With HSE06 (partly with r²SCAN force constants) + T-matrix and Boltzmann transport, we obtain for Au on Si's site in 4H-SiC (P63mc) (4H polytype, hexagonal (h) Si site, charge -1, 2 unpaired electrons, no free-carrier scattering, 1e20 defects/cm³) (remark: the same calculation in r2SCAN missed its lab check on dopants that give free carriers; the defect's scattering is probably a little low; leaves out scattering by the defect's spin or reorientation; from a small supercell, whose images affect the defect strongly; the force constants are rough) a mean phonon-defect scattering rate τ⁻¹ at a frequency of 2 THz of 28 ns⁻¹, a mean phonon-defect scattering rate τ⁻¹ at a frequency of 3 THz of 470 ns⁻¹, a mean phonon-defect scattering rate τ⁻¹ at a frequency of 4 THz of 74 ns⁻¹, a mean phonon-defect scattering rate τ⁻¹ at a frequency of 6 THz of 170 ns⁻¹, a mean phonon-defect scattering rate τ⁻¹ at a frequency of 8 THz of 150 ns⁻¹ and a mean phonon-defect scattering rate τ⁻¹ at a frequency of 12 THz of 120 ns⁻¹.
With PBEsol (partly with r²SCAN force constants) + T-matrix and Boltzmann transport, we obtain for interstitial aluminum (Alᵢ) in C (carbon) (Fd-3m, cubic) (charge +2, 1 unpaired electron, no free-carrier scattering, 1e20 defects/cm³) (remark: the same calculation in r2SCAN missed its lab check on dopants that give free carriers; leaves out scattering by the defect's spin or reorientation; from a small supercell, whose images affect the defect strongly) a mean phonon-defect scattering rate τ⁻¹ at a frequency of 4 THz of 1.2 ns⁻¹, a mean phonon-defect scattering rate τ⁻¹ at a frequency of 6 THz of 9.1 ns⁻¹, a mean phonon-defect scattering rate τ⁻¹ at a frequency of 8 THz of 95 ns⁻¹, a mean phonon-defect scattering rate τ⁻¹ at a frequency of 12 THz of 230 ns⁻¹, a mean phonon-defect scattering rate τ⁻¹ at a frequency of 16 THz of 190 ns⁻¹ and a mean phonon-defect scattering rate τ⁻¹ at a frequency of 24 THz of 190 ns⁻¹.